- SrAuSi3 (No. 107): DFT (PBEsol) average DOS within approximately ±0.2 eV of the Fermi level 0.250 states/eV per atom
- ordered W0.5Mo0.5N (No. 164), +1% axial strain along [0001] at fixed cross-section: optB88-vdW average DOS within approximately ±0.2 eV of the Fermi level 0.479 states/eV per atom, average band velocity magnitude at E_F 6.882 10⁵ m/s, strain energy 2.320 meV/atom, uniaxial stress (+ tensile, − compressive) 7.320 GPa
- ordered Nb0.5Ta0.5S0.5Te1.5 (No. 156): LAK average DOS within approximately ±0.2 eV of the Fermi level 0.936 states/eV per atom
- ScAu2 (No. 139): PW91 average DOS within approximately ±0.2 eV of the Fermi level 0.359 states/eV per atom, average band velocity magnitude at E_F 5.753 10⁵ m/s
- PdNiSi2 (No. 31), (100)-plane biaxial strain: +1%: DFT-LDA average DOS within approximately ±0.2 eV of the Fermi level 0.284 states/eV per atom
- TaNb2C3 (No. 164): LDA (VWN) average DOS within approximately ±0.2 eV of the Fermi level 0.345 states/eV per atom
- Nb4TiCN4 (No. 160), pressurized to 7.5 GPa: r2SCAN+D3(BJ)-ATM average DOS within approximately ±0.2 eV of the Fermi level 0.410 states/eV per atom
- ordered Zr0.5Ti0.5Se2, freestanding sheet, isotropic in-plane strain of -1%: DFT-LDA average DOS within approximately ±0.2 eV of the Fermi level 0.209 states/eV per atom, strain energy 2.209 meV/atom, avg. in-plane σ_2D (tension > 0) -0.836 N/m
- Pd2SeTe (P-6m2), +2% biaxial strain in the (11-20) plane: DFT (PBEsol) average DOS within approximately ±0.2 eV of the Fermi level 0.528 states/eV per atom
- Si4GeCSn2 (No. 8), (001) in-plane biaxial strain of +1.5%, no out-of-plane cell relaxation: DFT-LDA average DOS within approximately ±0.2 eV of the Fermi level 0.093 states/eV per atom, strain energy 5.719 meV/atom, mean biaxial stress (tension positive) 2.953 GPa
- Zr5C2O3 (No. 166), fixed Zr5C2N3 cell: WC average DOS within approximately ±0.2 eV of the Fermi level 0.415 states/eV per atom
- TaV3C4 (No. 221): AM05 average DOS within approximately ±0.2 eV of the Fermi level 0.535 states/eV per atom, isotropic shear modulus μ (Hill approximation) 230.4 GPa, E_Hill 560.3 GPa, elastic constant C11 730.5 GPa, elastic constant C12 128.2 GPa, elastic constant C44 192.4 GPa
- beta-CuPd, (001) in-plane biaxial strain of +2%, no out-of-plane cell relaxation: DFT (PBEsol) (remark: doubtful) average DOS within approximately ±0.2 eV of the Fermi level 0.712 states/eV per atom
- NiSi2 (No. 225): MS2 average DOS within approximately ±0.2 eV of the Fermi level 0.296 states/eV per atom, average band velocity magnitude at E_F 6.311 10⁵ m/s
- α-Ta2C (P-3m1): MS2 average DOS within approximately ±0.2 eV of the Fermi level 0.227 states/eV per atom
- Cs-I, (111)-plane biaxial strain: +1.5%: r2SCAN meta-GGA average DOS within approximately ±0.2 eV of the Fermi level 1.173 states/eV per atom, average band velocity magnitude at E_F 5.886 10⁵ m/s